We ran rev-vdW-DF2 on the reaction CHCHCHCHCH* → CHCHCHCCH* + H* on Ni/Si-terminated NiSi(010) (axes b < a < c) (remark: not checked against measurements; the surface itself rearranges) and found that its reaction energy (each species adsorbed separately) is 0.11 eV.

We ran transition-state theory on r²SCAN+rVV10 on the reaction C5H13O2Si* + H2O → C5H14O2Si + OH* at a full inhibitor layer of trimethoxy(propyl)silane (bound by Si(nPr)(OMe)3 → SiC5H13O2* + CH2O* + ½ H2; 2.0 per nm²) on bare Mo(110) (1.54 nm² cell, gas at 10 Pa) (remark: this method missed its lab check on layers' densities and losses; other bonds change too; the loss may only thin the layer; the saddle may be that of another motion) and found that its log10 of the net rate per site in s⁻¹, ignoring competing reactions (150 °C) is -9.4, its log10 of the net rate per site in s⁻¹, ignoring competing reactions (250 °C) is -4.2, its log10 of the net rate per site in s⁻¹, ignoring competing reactions (350 °C) is -1.3 and its log10 of the net rate per site in s⁻¹, ignoring competing reactions (450 °C) is 0.7.

We ran optB88-vdW//r²SCAN+rVV10 on the reaction [C4H7O2]* + Ru(tmm)(CO)3 → [C4H7O2]Ru(tmm)(CO)2* + CO (Ru(tmm)(CO)3 = tricarbonyl(trimethylenemethane)ruthenium) at a full inhibitor layer of butanoic acid (bound by nPrCOOH + OH* → C4H7O2* + H2O; 0.7 per nm²) on methylated amorphous SiO₂ as a model for SiOCH, with 2.8 Si–CH₃ nm⁻² and 1.4 OH nm⁻² (simulation cell cross-section 1.45 nm²) (remark: not checked against measurements; one patch of a glass that a learned potential made; the slab may have a lower form) and found that its reaction energy (from the separated reactants to the adsorbed products) is 0.67 eV and its reaction energy (from the separated reactants to the separated products) is 0.92 eV.

When the CH₃CHCH* → CH₂CHCH* + H* step on the Si-terminated IrSi(011) slab (axes b < a < c) is calculated with r²SCAN+rVV10//rev-vdW-DF2 (remark: not checked against measurements), the reaction energy (each species adsorbed separately) is -0.34 eV.

We ran transition-state theory on ωB97M-V//r²SCAN+rVV10 on the reaction N-H* + Zr(NMe2)4 → N-Zr(NMe2)3* + HNMe2 (Zr(NMe2)4 = tetrakis(dimethylamido)zirconium) on a-Si₃N₄ slab terminated by NH₂ (4.3 nm⁻²) and NH (4.3 nm⁻²) (10 Pa gas pressure, 1.16 nm² cell) (remark: r2SCAN+rVV10 missed its lab check on sticking probabilities; crowded by its periodic images; includes a surface proton's move; its edge-sharing tetrahedra may be unusually reactive; one patch of a glass that a learned potential made; the slab has a lower form) and found that its log10 of the net rate per site in s⁻¹, ignoring competing reactions (150 °C) is 4.1, its log10 of the net rate per site in s⁻¹, ignoring competing reactions (250 °C) is 2.9, its log10 of the net rate per site in s⁻¹, ignoring competing reactions (350 °C) is 1.4 and its log10 of the net rate per site in s⁻¹, ignoring competing reactions (450 °C) is 0.4.

When the reaction Hf(NH2)I* → Hf(NH)I* + H* on Hf/N-terminated HfN(100) is calculated with r²SCAN+rVV10//rev-vdW-DF2 (remark: this method puts whole depositions too far uphill; the program warned about an electronic state), the reaction energy (each species adsorbed separately) is -0.55 eV.

When a C atom (in C2H4; bonded to 2 H and C, and to Si of the surface; one of 2 alike) of reacted C2H4 (inserted into a surface Si-Si bond) on Si(100)-(2×1), with one OH and one H on each dimer, and every OH on the same side of the row (coverage 0.85 per nm²) is calculated with PBEsol ΔSCF on r²SCAN+rVV10 geometries (remark: not checked against measurements; other products may be lower), the core-level C 1s binding-energy shift (relative to C bonded to 2 H and C in gaseous C2H4) is -2.31 eV.

We ran DFT (r2SCAN) on InGaZnO₄ in the R3m structure with 25% Si occupancy of the Ga positions (dopant density 3.1×10²¹ cm⁻³) (gallium and zinc occupying different crystal layers, neutral dopant superlattice, r2SCAN cell parameters of the undoped host, SOC excluded) (remark: the same calculation in HSE06 missed its lab check) and found that its optical effective mass along c (undoped host with as many electrons in rigid bands) is 1.01 m_e and its optical effective mass perpendicular to c (undoped host with as many electrons in rigid bands) is 0.561 m_e.

We ran RPBE ΔSCF on r²SCAN+rVV10 geometries on a C atom (in C4F3; bonded to F and 2 C, and to W of the surface) of reacted hexafluorobutadiene (split into 3 × F (on W) and C4F3 (on W)) on adsorbate-free W (110) facet (coverage 0.88 × 10¹⁴ cm⁻²) (remark: not checked against measurements; other products may be lower) and found that its core-level C 1s binding-energy shift (relative to C bonded to 2 C and F in gaseous C4F6, after adding the adsorbate-free surface's work function) is -3.01 eV.

When the positive Frank partial dislocation in GaSb (space group F-43m, no. 216) (b = 1/3⟨111⟩, line direction ⟨110⟩, stacking fault on (111), lowest-energy core structure found, dislocation dipole array with core separation 22 Å) is calculated with DFT (r2SCAN) (remark: not checked against measurements), the lowest change in an atom's Voronoi volume from the bulk (at the Ga core) is -11.4 % and the highest change in an atom's Voronoi volume from the bulk (at the Ga core) is 8.7 %.

We ran r²SCAN-D4//PBE0-D3(BJ) on the gas-phase reaction Ir(C5Me5)(CO)2 + H2 → IrH(CO)2 + C5Me5H (remark: not checked against measurements; the saddle lies below the separated products; oxidative addition wasn't searched) and found that its activation enthalpy at 298 K (one step, from separated reactants) is 137.7 kJ/mol.

When ethanethiol on the clean Ni(111) surface (molecularly adsorbed at 1.20 per nm²) is calculated with rev-vdW-DF2 (remark: the same calculation in r2SCAN+rVV10 missed its lab check; at best metastable, as a reacted form is lower in r2SCAN+rVV10), the adsorption energy (negative if bound) is -1.31 eV.

We ran DFT (r2SCAN) on w-Al₀.₆₇Sc₀.₃₃N with 12.5% Hf and 4.17% compensating vacancies on the cation sublattice (σ = 0, monodomain, single SQS configuration, Al₂₄Sc₁₆Hf₆N₄₈) (remark: not checked against measurements) and found that its elastic constant C11 is 272 GPa, its elastic constant C12 is 156 GPa, its elastic constant C13 is 130 GPa, its elastic constant C33 is 171 GPa and its elastic constant C44 is 110 GPa.

When one Ar atom on free-standing graphene with a ten-atom hole (two fused rings) whose 8 rim atoms each carry one H is calculated with RPBE-D3(0) on r²SCAN+rVV10 geometries (remark: r2SCAN+rVV10 missed its lab check on the few such cases measured; partly strain, at r2SCAN+rVV10's lattice constant), the energy relative to the free gas (at the transition state for passing through) is 0.030 eV and the barrier to pass through the sheet from its physisorption well is 0.15 eV.

When the reaction RhO(acac)* → Rh(acac)* + O* on Rh(211) (acac: acetylacetonate) is calculated with r²SCAN+rVV10//rev-vdW-DF2 (remark: this method puts whole depositions too far uphill; the slab's lower magnetic state isn't used), the reaction energy (each species adsorbed separately) is 0.02 eV.

When an O atom (bonded to 3 In and 1 Ga; 3.37 Å from the defect) at an O vacancy holding one H (charge +1; as H on metal; the missing O was bonded to 3 In and 1 Ga; nearest metals In at 2.1 Å, In at 2.2 Å, Ga at 2.3 Å, In at 2.3 Å and Ga at 3.3 Å) in amorphous InGaZnO₄ is calculated with LAK on r²SCAN geometries (remark: such values missed their lab check; a learned potential made the glass), the quadrupole coupling C_Q of ¹⁷O is -1.93 MHz.

When an In atom (bonded to 6 O; 3.71 Å from the defect) at interstitial H (charge -1; as H on metal; nearest metals In at 1.8 Å, In at 2.0 Å, In at 2.2 Å, In at 3.0 Å and In at 3.4 Å) in amorphous In2O3 is calculated with LAK on r²SCAN geometries (remark: such values missed their lab check, which had only other elements; a learned potential made the glass; usually not the lowest form at this charge; includes a lasting rearrangement of the glass), the quadrupole coupling C_Q of ¹¹⁵In is 119 MHz.

When Ta(CH₃)(NH₂)Cl₂* dissociation into Ta(NH₂)Cl₂* + CH₃* on the nitrogen-terminated (10-11) surface of ε-TaN is calculated with optB88-vdW//rev-vdW-DF2 (remark: this method puts whole depositions too far uphill), the reaction energy (each species adsorbed separately) is -0.45 eV.

We ran ωB97X-D3(BJ) on gaseous Sc(SiH2Br)Br2 and found that its dipole moment is 2.56 D.

We ran r²SCAN-D4//ωB97X-D3(BJ) on the gas-phase dissociative ionization e⁻ + IrCp(CO) → Ir(CO)⁺ + Cp + 2 e⁻ (remark: not checked against measurements; a ground state's spin is unsure) and found that its thermochemical threshold energy at 0 K is 11.95 eV.

We ran HISS on a regular silicon-silicon bond with extra fluorine close to the interface between SiO₂ and Si(001) (model 3) (at a depth of 1.6 Å in the Si from interface 1) (remark: one site in one model; the passivant doesn't stay bonded at the defect; the defect moves or rebonds away from this site; the same calculation in HSE06 missed its lab check) and found that its transition level above valence band of Si (+1/0) is 0.29 eV and its transition level above valence band of Si (0/-1) is 1.40 eV.

When the gas-phase reaction Cu2Cl2 → 2 CuCl is calculated with rev-vdW-DF2//PBE0-D3(BJ) (remark: not checked against measurements), the dissociation enthalpy at 298 K is 191.8 kJ/mol.

When the saddle point for the gas-phase TiF₄ + SiCl₄ → TiClF₃ + SiCl₃F ligand-exchange reaction (singlet pathway) is calculated with ωB97X-D3(BJ), the Ti-F distance (breaking bond) is 2.05 Å, the Ti-F Mayer bond order (breaking bond) is 0.33, the Si-Cl distance (breaking bond) is 2.34 Å, the Si-Cl Mayer bond order (breaking bond) is 0.63, the Ti-Cl distance (forming bond) is 2.37 Å and the Ti-Cl Mayer bond order (forming bond) is 0.68.

We ran r²SCAN-D4//ωB97X-D3(BJ) on gaseous TiCl(NMe2)2 (name: chlorobis(dimethylamido)titanium) (remark: not checked against measurements) and found that its vertical ionization energy is 6.39 eV, its adiabatic ionization energy is 6.29 eV and its vertical electron affinity is 0.10 eV.